With r2SCAN, we obtain for a neutral O vacancy in Nb4MoO13 in P1 an energy to create a vacancy of the most electronegative constituent of 2.73 eV and a net magnetic moment of the vacancy supercell relative to the pristine supercell of 2 μB.